Simulation summary

With r2SCAN meta-GGA, we obtain for an In atom (neighbours O at 2.11, 2.14, 2.18, 2.22, 2.23 and 2.30 Å; nearest metal Zn at 3.13 Å; 2.89 Å from the defect) at interstitial H (charge +1; as a hydroxyl; nearest metals Ga at 2.3 Å, Zn at 2.5 Å, In at 2.6 Å, In at 2.9 Å and Ga at 2.9 Å) in amorphous In-Ga-Zn oxide (In:Ga:Zn = 1:3:6) (remark: such values missed their lab check, which had only other elements; a learned potential made the glass) a C_Q(¹¹⁵In) of -188 MHz and an electric field gradient asymmetry parameter of 0.37.

Calculations on the reaction MoOF4* + SiH3* → MoOF3* + SiH3F* on Mo(110) with optB88-vdW//rev-vdW-DF2 (remark: this method puts whole depositions too far uphill) yield a reaction energy relative to isolated adsorbed species, without coadsorbate interactions of -0.73 eV.

Calculations on RuO₄(ads) → RuO₃(ads) + O(ads) on Ru(0001) at a H precoverage of 11.8 nm⁻² (1.02 nm² of surface per periodic cell) with harmonic transition-state theory on optB88-vdW//rev-vdW-DF2 (remark: the same calculation in rev-vdW-DF2 missed its lab check on clean surfaces' barriers; may be too fast, as any rise to the separated fragments isn't counted) yield a decadic logarithm of the reactive sticking coefficient at 300 °C in the absence of blocking by the layer of 0.0.

Calculations on the gas-phase ion-pair formation e⁻ + c-Si6H12 → H11Si6⁺ (SMILES [SiH]1[SiH2][SiH2][SiH2][SiH2][SiH2]1) + H⁻ + e⁻ (parent molecule: cyclohexasilane) with B2GP-PLYP-D3(BJ)//ωB97X-D3(BJ) (remark: not checked against measurements) yield a thermodynamic energy threshold E_thr at 0 K of 9.49 eV.

Calculations on an O atom (bonded to 4 Zn; 3.51 Å from the defect) at an O vacancy (charge +2; the missing O was bonded to 1 Ga and 3 Zn; nearest metals Zn at 2.1 Å, Zn at 2.2 Å, Zn at 2.3 Å, Ga at 2.4 Å and Zn at 3.5 Å) in a-GaZnO (Ga:Zn = 1:5) with r2SCAN meta-GGA (remark: not checked against measurements; a learned potential made the glass; includes a lasting rearrangement of the glass; without the cell's charged background, about 0.2 eV higher per unit of positive charge; with the core hole its sign may differ) yield an O 1s binding energy shift in the initial-state approximation, relative to the O mean in the pristine film of -0.17 eV and an initial-state chemical shift of the O 1s XPS binding energy from the same atom's defect-free value of -0.13 eV.

Calculations on atomic oxygen adsorbed on the (111) surface of Rh [Fm3̄m] (surface: vicinal (557) (no reconstruction), step: type A (close-packed, square microfacet), terrace width: 13.1 Å, coverage: 1 O per 8.0 Å of step, site: terrace-center fcc, coordination: 3 terrace Rh) with DFT (PBEsol) (remark: converged only to about 0.04 eV) yield a work-function shift Δφ with respect to the clean surface of 0.14 eV.

Calculations on the reaction CH2CH2OH* → CH2CHOH* + H* on W(110) with rev-vdW-DF2 (remark: this method missed its lab check) yield a forward activation barrier from the adsorbed reactant of 0.34 eV.

With HSE06 on r2SCAN geometries, we obtain for a Zn atom (bonded to 4 O; 3.24 Å from the defect) at interstitial H (charge +1; as a hydroxyl; nearest metals In at 2.4 Å, In at 2.6 Å, Ga at 2.9 Å, Ga at 3.0 Å and Zn at 3.2 Å) in a-InGaZnO₄ at a low density of 5.24 g/cm³ (remark: such values missed their lab check; a learned potential made the glass) a QCC C_Q for Zn-67 of 23.1 MHz.

With r2SCAN meta-GGA, we obtain for C on N's site next to a vacancy of O in Si2N2O [Cmc21] (charge -1) a N Bader charge (one atom, 3.0 Å from the defect center) of -2.31 e, a N Bader charge (one atom, 3.2 Å from the defect center) of -2.31 e, a N Bader charge (one atom, 3.4 Å from the defect center) of -2.31 e, a ⟨q_Bader⟩ over 2 N atoms at 3.5 Å from the defect centre of -2.30 e, a ⟨q_Bader⟩ over 2 N atoms at 3.8 Å from the defect centre of -2.30 e and an O Bader charge (one atom, 3.9 Å from the defect center) of -1.65 e.

With HSE06-D3(BJ)//r2SCAN+rVV10, we obtain for the reaction [C4H9O3P]H* + MoF6 → [C4H9O3P]MoF5* + HF at a full inhibitor layer of butylphosphonic acid (bound by BuPO3H2 + OH* → PC4H10O3* + H2O; 3.4 per nm²), less one molecule per cell, on a-SiO₂ (4.1 OH/nm²) (cell footprint 1.45 nm²) (remark: not checked against measurements; a higher saddle may lie on the way; from a constrained structure, not a true saddle; one patch of a glass that a learned potential made; the products lie above the transition state; the slab has a lower form; the top may be a constrained point on the way into the layer) a saddle-point energy relative to the isolated reactants of -0.02 eV.

Calculations on an isolated system of one neutral helium atom and one neutral mercury atom (spin-polarized (unrestricted), lowest state found) with scalar-relativistic MP2 (remark: unlike r2SCAN's) yield a 2M_S at R = 0.4 Å of 0.00.

With r2SCAN+rVV10, we obtain for the reaction NH3(g) + H* → NH2* + H2(g) (exchange with a surface group; the molecule's H atom bonds to the surface group's H atom, and the rest of the molecule stays on the surface) at a surface Ga atom on otherwise clean GaN(11-20) (1.14 nm² cell) a ZPE shift of the initial-state adsorption energy (before reaction) of 0.13 eV and a zero-point energy correction to the reaction energy from the separated reactants to the separated products of -0.15 eV.